Calculated properties

r2SCAN+rVV10 run on HfSiO₄ glass, reaction Si-O + H2S → Si-SH + H-O of one molecule with one Si-O bond, for one representative 1.62 Å Si–O bond, attacked Si coordinated by 4 O, leaving O by 2 Si, Si–O–Si angle 138° (remark: a learned potential made the glass; other bonds change too) finished: change in zero-point energy on reaction (from the free molecule and the empty glass) = 0.16 eV